First-principles data

orthorhombic LaCoC2 (lanthanum cobalt carbide) (Amm2, no. 38), (010) surface, t_film = 11.3 Å by BEEF-vdW -> density of states within about 0.2 eV of the Fermi level 0.310 states/eV per atom